Calculated properties

When an In atom occupying a Bi lattice site (InBi) in a sheet of Pd5BiSe2 (sublattice concentration 1/4) is calculated with BEEF-vdW, the density of states within about 0.4 eV of the Fermi level is 0.577 states/eV per atom.

We ran HSE06+D3(BJ) on a 2D sheet of monoclinic NbMo4SSe9 in No. 8 (1L nanosheet) (remark: doubtful: it includes the strain energy of another functional's geometry) and found that its formation energy is -0.64 eV per atom.

When a B atom occupying a C lattice site (BC) (next to 1 Si and 3 Ti) in trigonal WTiSi3C5 in No. 156 (sublattice concentration 1/20) is calculated with rev-vdW-DF2 (remark: doubtful: the cells may differ in a second way, such as a distortion that only some of them made, so their differences needn't come from the stated change), the density of states within about 0.4 eV of the Fermi level is 0.241 states/eV per atom.

We ran r2SCAN+SOC on Ca8Pt5Au in I-4 and found that its density of states within about 0.4 eV of the Fermi level is 0.412 states/eV per atom.